V_O + S near the interface of a-SiO2 on a-InGaZnO4, 5.6 Å into the amorphous SiO2 from interface 1; DFT (r2SCAN) (remark: one site in one model; a lower state of another sort isn't counted; not checked against measurements); binding energy (positive if bound) relative to a free S atom (Fermi level at mid-gap of amorphous InGaZnO4) 2.05 eV; binding energy (positive if bound) relative to a free S atom (Fermi level at the CBM of amorphous InGaZnO4) 2.81 eV
regular Si–Si bond with an extra S near the interface of SiO2 on Si0.75Ge0.25(001) strained to the silicon lattice, 1.6 Å into the Si0.75Ge0.25 from interface 1; hybrid DFT (HSE06) (remark: one site in one model; not checked against measurements); binding energy (positive if bound) relative to a free S atom (charge 0 before and after) 3.50 eV; binding energy (positive if bound) relative to a free S atom (Fermi level at the VBM of Si0.75Ge0.25) 3.50 eV; binding energy (positive if bound) relative to a free S atom (Fermi level at mid-gap of Si0.75Ge0.25) 3.50 eV; binding energy (positive if bound) relative to a free S atom (Fermi level at the CBM of Si0.75Ge0.25) 3.50 eV
O vacancy plus S close to the interface between amorphous SiO2 and a MoS2 monolayer, 1.8 Å into the amorphous SiO2 from interface 1; HISS (remark: one site in one model; includes a wider rearrangement of the stack; not checked against measurements); binding energy (positive if bound) relative to a free S atom (Fermi level at the VBM of monolayer MoS2) 4.66 eV
Si dangling bond (backed by three C) with added S near the interface of nitrided SiO2 on the polar faces of 4H-SiC, 0.7 Å into the 4H-SiC from interface 1, the Si face, (0001), of 4H-SiC against nitrided SiO2; HISS (remark: one site in one model; the site was built around H, so may be tight; a lower structure may be missing; the passivant also bonds to other atoms; not checked against measurements); binding energy (positive if bound) relative to a free S atom (charge +1 before and after) 2.24 eV; binding energy (positive if bound) relative to a free S atom (Fermi level at the VBM of 4H-SiC) 2.24 eV